First-principles data

At the PBE+U level, Tl2In2Cr2O7 [P-3m1] shows a cell volume per atom of 19 Å3/atom.

At the DFT (PBEsol) level, CaLa2FeO6 [R-3] (under uniaxial strain of -0.5% in the [0001] direction) shows a maximum local spin moment of 1.731 μB, an elastic strain energy of 0.158 meV per atom and a uniaxial tensile stress (negative in compression) of -0.844 GPa.

At the PET-OMat-S (machine-learned potential) level, InAlN2 [P3m1] ((0001) in-plane biaxial strain of +4.5%) shows an elastic strain energy of 43.59 meV per atom and a mean in-plane normal stress in the tension-positive convention of 10.83 GPa.

According to DFT (r2SCAN), BaTeF6 [Fdd2] (under uniaxial strain of -1% in the [010] direction) has a longest Ba–neighbour distance in the first coordination sphere of 3.136 Å and an average strain perpendicular to the loading direction of 0.262 %.